Calculated properties

Crystal, System, Functional, Remark, Bader charge of O (ground state) [e], "Bader charge of O (with the core hole, counting its charge) [e]"
bare m-ZrO2(-111) surface, "surface O atom (bonded to 2 Zr, and to C of the adsorbate; level with the adsorbate-free surface's top heavy atom) beside intact adsorbed CF3COOH, adsorption density 0.75 nm⁻²", r2SCAN on r2SCAN+rVV10 geometries, "at best metastable, as a reacted form is lower; a bond of the surface opens", -1.28, -0.76